First-principles data

At the r²SCAN level, an O atom (bonded to 1 In, 1 Ga and 1 Zn; 2.89 Å from the defect) at an O vacancy (charge 0; the missing O was bonded to 1 In, 1 Ga and 1 Zn; nearest metals Ga at 1.6 Å, In at 2.4 Å, Zn at 2.5 Å, Zn at 2.8 Å and In at 3.0 Å) in amorphous InGaZnO4 (cooled at 270 K/ps) (remark: such values missed their lab check; a learned potential made the glass; it may ionize in a larger cell) shows a quadrupole coupling C_Q of ¹⁷O of 5.71 MHz and a field-gradient asymmetry η of 0.26.